Benchmark for Mg(ClO4)2·2H2O (C2/m)

Formation energy. Calculations give -0.769 eV/atom with r²SCAN+D3 and -0.785 eV/atom with r²SCAN+rVV10. In the lab it is -1216.3 kJ/mol for Mg(ClO4)2(H2O)2, or -0.74154 eV/atom (formation enthalpy).